Sc13Ag13S2O24 (No. 148) (middle pair) was studied in PBEsol, where its energy of the pair relative to the two isolated defects equals 1.573 eV. A neutral Ni-on-Zr antisite in Zr2NiAsP (P63/mmc) (30-atom cell, from the pure elements) was studied in HSE06 (remark: doubtful: it includes the strain energy of another functional's geometry), where its formation energy equals 3.32 eV. Within MS-B86bl, Cd on the Bi site (Cd_Bi) in Zr6PdBi2 (No. 157) (substituted fraction x = 1/6) (remark: doubtful: it includes the strain energy of another functional's geometry) is found to have a ΔE_sub of 1.37 eV. La2BiS (No. 166) was studied in TASK, where its mean density of states in a window of roughly ±0.4 eV centred on E_F equals 0.412 states/eV per atom.